First-principles data

| crystal | space group | case | method | remark | result |
|---|---|---|---|---|---|
| monoclinic HfO₂ | #14 | W-Si pair (W_Hf–Si_Hf), charge 0, spin 1, about C1 symmetry, nucleus: O with 1 W at 2.03 Å and 2 Hf at 2.03 to 2.12 Å, 2.03 Å from the atom with the most spin | HSE06 | - | isotropic ¹⁷O hyperfine constant A_iso 2.07 MHz; anisotropic ¹⁷O hyperfine coupling constant b (A∥ = a + 2b) -2.65 MHz; CQ(¹⁷O) -3.01 MHz; asymmetry parameter η 0.29; spin density integrated over the atom's Voronoi cell 0.076 electrons; p-orbital spin population in the atom's PAW sphere 0.024 electrons |
| α-quartz SiO₂ | - | Tc on the Si site, net spin 3 μB at charge -2 and 4 μB at charge -3, in a metastable form at charge -2 | DD-r2SCAN | an unsure charge correction | mass-weighted atomic displacement between the relaxed -2 and -3 charge states 4.19 amu^½ Å; largest atomic displacement between the -2 and -3 charge states 0.42 Å |